DFT results

HSE gives Pt in an interstitial position in zinc blende aluminium phosphide (F-43m) (remark: a lower state may be missing; this method missed its lab check) a lowest stable charge of 0.00 e.
harmonic transition-state theory on optB88-vdW//rev-vdW-DF2 gives Ir(CH2CHCH2)3* → Ir(CH2CHCH2)2(CH2CCH2)* + H* on Ir(111) precovered with 1.9 CH2CHCH2/nm² (lateral cell area: 1.61 nm²) (remark: the same calculation in rev-vdW-DF2 missed its lab check on clean surfaces' barriers; may be too fast, as any rise to the separated fragments isn't counted) a log10 of the forward rate constant in s⁻¹ (200 °C) of 7.7, a log10 of the forward rate constant in s⁻¹ (300 °C) of 8.5 and a log10 of the forward rate constant in s⁻¹ (400 °C) of 9.1.